DFT results

* Rb₂K₂SrCa₃Sb₄ in Fmm2, orthorhombic: DFT (LDA) (remark: doubtful: it includes the strain energy of another functional's geometry) energy of mixing from RbKCa2Sb2 and RbKSr2Sb2 in the P4mm structure 4.357 meV/atom